Computed values

trigonal U₂PN₂(112̄0) slab (space group P3̄m1, #164), thickness t = 5.6 Å by DFT-PBEsol → density of states within about 0.2 eV of the Fermi energy 1.730 states/eV per atom, spin polarization near the Fermi level 79.01 %